Calculated properties

In₂BPSb₂ (space group I4̄m2) by PBEsol → density of states within about 0.2 eV of the Fermi energy 0.101 states/eV per atom, G_VRH 28.74 GPa, E_VRH 74.92 GPa, elastic constant C11 96.66 GPa, elastic constant C12 42.18 GPa, elastic constant C13 47.28 GPa